[r²SCAN+rVV10] C6H28As4N2O20Zn4 [P-1]: d_NN(H–O) = 0.99 Å, d_NN(N–H) = 1.06 Å, d_NN(H–C) = 1.09 Å, d_NN(As–O) = 1.67 Å, d_NN(Zn–O) = 2.03 Å
[r²SCAN+rVV10] La2PS [P4/mmm, no. 123]: CIE 1976 lightness = 54, redness (a*) = -3, colour coordinate b* = -6, CIELAB chroma = 7
[r2SCAN] rubidium barium molybdenum oxide (Rb2BaMo2O8) [R-3m, no. 166]: C11 = 53.0 GPa, C12 = 27.0 GPa, C13 = 26.2 GPa, C33 = 80.2 GPa, C44 = 15.3 GPa, C14 = -0.2 GPa
[r²SCAN shifted to the HSE06 gap] AgNb(AsO4)2 [P-3m1, no. 164]: n_⊥c (λ = 589 nm) = 1.96, refractive index n_c at 589 nm = 2.04